Computed values

| Compound | Space group | Method | E_f [eV per atom] | lab value |
|---|---|---|---|---|
| BeGeHf | P6₃/mmc | r²SCAN+rVV10 | -0.60 | - |
| FeTiO3 | Pna21 | r²SCAN+U | -2.54 | FeTiO3 (R-3): formation enthalpy = -2.5633 eV/atom (298 K) |